First-principles data

Crystal & Method & Remark & Result \\
\hline
InP(100) grown on AlInAs₂(001) [zincblende (100)], lattice match 4 & r2SCAN+rVV10 & not checked against measurements & band offset VBM(InP) − VBM(AlInAs₂) -0.19 eV; band offset CBM(InP) − CBM(AlInAs₂) -0.27 eV \\
P-1 In4Sn3O12(001) on Fm-3m Li2Se(111) & r2SCAN+rVV10 with HSE06 band edges & - & band offset VBM(In₄Sn₃O₁₂) − VBM(Li₂Se) -2.43 eV; band offset CBM(In₄Sn₃O₁₂) − CBM(Li₂Se) -3.33 eV \\
GaF₃(011̄2) grown on AlN(112̄0) & r2SCAN+rVV10 with HSE06 band edges & - & band offset VBM(GaF₃) − VBM(AlN) -2.84 eV; band offset CBM(GaF₃) − CBM(AlN) -0.73 eV \\
hexagonal CuAlO₂(101̄0) grown on BaO(100) & r2SCAN+rVV10 with HSE06 band edges & - & band offset VBM(CuAlO₂) − VBM(BaO) -1.30 eV; band offset CBM(CuAlO₂) − CBM(BaO) -1.02 eV \\
P2/c InTaO4(11-1) on P21/c SrNb2O6(011) & r2SCAN+rVV10 with HSE06 band edges & - & band offset VBM(InTaO₄) − VBM(SrNb₂O₆) -0.79 eV; band offset CBM(InTaO₄) − CBM(SrNb₂O₆) 0.05 eV \\
Pnma MoO3(100) on F-43m GaSb(110) & r2SCAN+rVV10 with HSE06 band edges & - & band offset VBM(MoO₃) − VBM(GaSb) -2.17 eV; band offset CBM(MoO₃) − CBM(GaSb) 0.42 eV \\
I4/mmm SrO2(001) on Fm-3m PbSe(100) & r2SCAN+rVV10 with HSE06 band edges & - & band offset VBM(SrO₂) − VBM(PbSe) -1.63 eV \\
SiC₂N₄(100) grown on Ba₂SnO₄(001) & r2SCAN+rVV10 with HSE06 band edges & - & band offset VBM(SiC₂N₄) − VBM(Ba₂SnO₄) -0.62 eV; band offset CBM(SiC₂N₄) − CBM(Ba₂SnO₄) 0.52 eV \\
Te(101̄0) grown on KCl(100) & r2SCAN+rVV10 with HSE06 band edges & - & band offset VBM(Te) − VBM(KCl) 2.87 eV; band offset CBM(Te) − CBM(KCl) -3.31 eV \\
AlGaAs₂(100) [zincblende (110)] grown on AlInAs₂(100) [zincblende (110)] & hybrid DFT (HSE06) & not checked against measurements & band offset VBM(AlGaAs₂) − VBM(AlInAs₂) -0.16 eV; band offset CBM(AlGaAs₂) − CBM(AlInAs₂) 0.19 eV \\
ZnSe(110) grown on MgMoN₂(101̄2) & r2SCAN+rVV10 with HSE06 band edges & - & band offset VBM(ZnSe) − VBM(MgMoN₂) -1.51 eV; band offset CBM(ZnSe) − CBM(MgMoN₂) -0.45 eV \\
SrO(100) grown on MgIn₂S₄(100) & r2SCAN+rVV10 with HSE06 band edges & - & band offset VBM(SrO) − VBM(MgIn₂S₄) -0.27 eV; band offset CBM(SrO) − CBM(MgIn₂S₄) 1.78 eV \\
hexagonal CdS(112̄0) grown on BaSiF₆(101̄0) & r2SCAN+rVV10 with HSE06 band edges & - & band offset VBM(CdS) − VBM(BaSiF₆) 4.30 eV; band offset CBM(CdS) − CBM(BaSiF₆) -3.82 eV \\
P63mc CdS(10-10) on P21/c TaON(11-1) & r2SCAN+rVV10 with HSE06 band edges & - & band offset VBM(CdS) − VBM(TaON) 0.82 eV; band offset CBM(CdS) − CBM(TaON) -0.07 eV \\
AlSb(110) grown on AlF₃(112̄0) & r2SCAN+rVV10 with HSE06 band edges & - & band offset VBM(AlSb) − VBM(AlF₃) 7.66 eV; band offset CBM(AlSb) − CBM(AlF₃) -1.54 eV \\
C2/m Lu2Si2O7(110) on P63/mmc LaSeF(10-10) & r2SCAN+rVV10 with HSE06 band edges & - & band offset VBM(Lu₂Si₂O₇) − VBM(LaSeF) -2.18 eV; band offset CBM(Lu₂Si₂O₇) − CBM(LaSeF) 2.10 eV \\
AlSb(110) grown on ZnSnSb₂(110) & r2SCAN+rVV10 with dielectric-dependent hybrid r2SCAN band edges & not checked against measurements & band offset VBM(AlSb) − VBM(ZnSnSb₂) -0.62 eV; band offset CBM(AlSb) − CBM(ZnSnSb₂) 0.74 eV \\
GaP(110) grown on perovskite CaSnO₃(100) & r2SCAN+rVV10 with HSE06 band edges & - & band offset VBM(GaP) − VBM(CaSnO₃) 3.47 eV; band offset CBM(GaP) − CBM(CaSnO₃) 1.48 eV \\
P-3m1 MgI2(0001) on Pnma YScO3(110) & r2SCAN+rVV10 with HSE06 band edges & - & band offset VBM(MgI₂) − VBM(YScO₃) -0.76 eV; band offset CBM(MgI₂) − CBM(YScO₃) -2.93 eV \\
Pnma La2TiO5(001) on P63/mmc CaIn2P2(0001) & r2SCAN+rVV10 with HSE06 band edges & - & band offset VBM(La₂TiO₅) − VBM(CaIn₂P₂) -2.76 eV; band offset CBM(La₂TiO₅) − CBM(CaIn₂P₂) 1.20 eV \\
Nb₂O₅(100) grown on HfO₂(011) [Pbca] & r2SCAN+rVV10 with HSE06 band edges & - & band offset VBM(Nb₂O₅) − VBM(HfO₂) -0.36 eV; band offset CBM(Nb₂O₅) − CBM(HfO₂) -2.27 eV \\
GaP(110) grown on rhombohedral MoS₂(0001) & r2SCAN+rVV10 with HSE06 band edges & - & band offset VBM(GaP) − VBM(MoS₂) -0.14 eV; band offset CBM(GaP) − CBM(MoS₂) 0.66 eV \\
AgGaTe₂(101) grown on CuInO₂(011̄2) & r2SCAN+rVV10 with HSE06 band edges & - & band offset VBM(AgGaTe₂) − VBM(CuInO₂) 0.60 eV; band offset CBM(AgGaTe₂) − CBM(CuInO₂) -0.03 eV \\
YI₃(0001) grown on LaVO₄(001) & r2SCAN+rVV10 with HSE06 band edges & - & band offset VBM(YI₃) − VBM(LaVO₄) 1.57 eV; band offset CBM(YI₃) − CBM(LaVO₄) -0.17 eV \\
InGaAs₂(001) [zincblende (100)] grown on Si(100) & r2SCAN+rVV10 with HSE06 band edges & - & band offset VBM(InGaAs₂) − VBM(Si) -0.31 eV; band offset CBM(InGaAs₂) − CBM(Si) -0.87 eV \\
Ga₂AsP(112) [zincblende (110)] grown on AlGaAs₂(112) [zincblende (110)], lattice match 3 & r2SCAN+rVV10 with dielectric-dependent hybrid r2SCAN band edges & not checked against measurements & band offset VBM(Ga₂AsP) − VBM(AlGaAs₂) 0.10 eV; band offset CBM(Ga₂AsP) − CBM(AlGaAs₂) 0.09 eV \\
PdS(110) grown on hexagonal BN(0001) & r2SCAN+rVV10 with HSE06 band edges & - & band offset VBM(PdS) − VBM(BN) 0.00 eV; band offset CBM(PdS) − CBM(BN) -4.63 eV \\
Fm-3m HfO2(110) on P-1 HfZrO4(001) [baddeleyite (001)] & r2SCAN+rVV10 with HSE06 band edges & - & band offset VBM(HfO₂) − VBM(HfZrO₄) 0.17 eV; band offset CBM(HfO₂) − CBM(HfZrO₄) 0.24 eV \\
CdSnP₂(101) grown on CdSnAs₂(101), lattice match 3 & r2SCAN+rVV10 & not checked against measurements & band offset VBM(CdSnP₂) − VBM(CdSnAs₂) -0.33 eV; band offset CBM(CdSnP₂) − CBM(CdSnAs₂) 0.50 eV \\
PbBr₂(100) grown on SrIn₂O₄(001) & r2SCAN+rVV10 with HSE06 band edges & - & band offset VBM(PbBr₂) − VBM(SrIn₂O₄) 0.04 eV \\
HgCdO₂(100) grown on RuAs₂(010) & r2SCAN+rVV10 with HSE06 band edges & - & band offset VBM(HgCdO₂) − VBM(RuAs₂) -0.89 eV; band offset CBM(HgCdO₂) − CBM(RuAs₂) -0.03 eV \\
InS(010) grown on TlI(010) & r2SCAN+rVV10 with HSE06 band edges & - & band offset VBM(InS) − VBM(TlI) -0.38 eV \\